According to PBE0@PBE, a (110)-oriented surface of ordered RbCl0.5Br0.5 (P4/mmm) (slab thickness = 11.6 Å) has an ionization energy of 6.71 eV.